Computed values

## InAl<sub>3</sub>B<sub>2</sub>P<sub>6</sub> [P1], Sn<sub>In</sub>, 1 in 4
PET-OMat-S+D3(BJ) (machine-learned potential) results
substitutional energy: 0.13 eV

## NaLaOsH6 [F-43m], Mg substituting for Na, 1 in 8
MS-PBEl results
remark: doubtful: it includes the strain energy of another functional's geometry
substitutional energy: 1.45 eV

## Mn<sub>3</sub>Ru<sub>3</sub>ZnP<sub>4</sub> (manganese ruthenium zinc phosphide) [P-6m2], As<sub>P</sub> (9-fold site), 1 in 12
MACE-MPA-0 (machine-learned potential) results
substitutional energy: 1.14 eV

## hexagonal GaTe [P6<sub>3</sub>/mmc], Ag<sub>Te</sub>, 1 in 16
LDA results
remark: doubtful: it includes the strain energy of another functional's geometry
substitutional energy: 2.33 eV

## Zr<sub>5</sub>Si<sub>4</sub> (zirconium silicide) [P6<sub>3</sub>/mcm], Ge<sub>Si</sub> (13-fold site), 1 in 16
r2SCAN results
substitutional energy: -0.09 eV

## TaNbCN [P3m1], Pb substituting for Ta (next to 6 C), 1 in 12
r²SCAN+rVV10 results
substitutional energy: 8.53 eV

## intermetallic Ti<sub>3</sub>Ni<sub>4</sub> [R-3], Zr<sub>Ti</sub>, 1 in 12
PBEsol results
substitutional energy: 0.05 eV

## Ti<sub>2</sub>PdSi<sub>2</sub> (titanium palladium silicide) [C2/m], As<sub>Si</sub> (next to 3 Pd, 1 Si and 5 Ti), 1 in 12
LDA results
remark: doubtful: it includes the strain energy of another functional's geometry
substitutional energy: 0.55 eV

## MgPb<sub>4</sub>S<sub>5</sub> (magnesium lead sulfide) [C2/m], Au<sub>Pb</sub> (site 1 of 2), 1 in 12
PBEsol results
remark: doubtful
substitutional energy: 1.91 eV

## HgAt<sub>2</sub> [P4<sub>2</sub>/nmc], Cu<sub>Hg</sub>, 1 in 8
rVV10 results
substitutional energy: 0.60 eV

## intermetallic YPd<sub>4</sub>Au<sub>3</sub> [Pmma], Fe<sub>Pd</sub> (site 1 of 2), 1 in 16
HSE06 results
remark: doubtful: it includes the strain energy of another functional's geometry
substitutional energy: 0.81 eV

## InAl<sub>5</sub>P<sub>3</sub>Sb<sub>3</sub> [P3m1], Zn<sub>In</sub>, 1 in 4
PBEsol results
substitutional energy: -0.53 eV